Al3Cr (P63/mmc), (0001) surface plane, 4.5 Å thick by PBEsol+SOC → total magnetic moment per atom 0.50 μ_B/atom
VMg3O4 (P2/c), Vac_{O}⁰ (next to 4 Mg and 2 V), supercell size: 32 atoms by BEEF-vdW → total spin magnetic moment of the cell 0.000 μ_B, largest on-site spin moment 2.457 μ_B
In2Sb2Se3Te3 (P1), freestanding sheet, N = 2 layers by HSE06+D3(BJ) → N(E) within ~0.2 eV of E_F 0.193 states/eV per atom
MnFe2Si (Fm-3m), In substituting for Fe, 12.5% In by r²SCAN → N(E) within ~0.4 eV of E_F 0.766 states/eV per atom, spin polarization ratio near the Fermi energy -23.04 %, total spin magnetic moment of the cell 24.81 μ_B, largest on-site spin moment 2.903 μ_B